| Crystal | Case | Theory | Remark | log10 of net reaction events per site per second at 150 °C, disregarding competing reactions | log10 of net reaction events per site per second at 250 °C, disregarding competing reactions | log10 of net reaction events per site per second at 350 °C, disregarding competing reactions |
|---|---|---|---|---|---|---|
| non-crystalline SiO₂ with 4.1 surface OH groups per square nanometer | reaction [C2H3O2]* + Hf(NMe2)4 → NMe2* + [C2H3O2]Hf(NMe2)3 (Hf(NMe2)4 = tetrakis(dimethylamido)hafnium) at a full inhibitor layer of acetic acid (bound by AcOH + OH* → C2H3O2* + H2O; 3.4 per nm²), less one molecule per cell,, at a gas pressure of 10 Pa, in a 1.45 nm² simulation cell | transition-state theory on ωB97M-V//r2SCAN+rVV10 | not checked against measurements; an unconfirmed saddle; one patch of a glass that a learned potential made; the slab has a lower form; with estimated vibrations | 3.0 | 1.4 | 0.4 |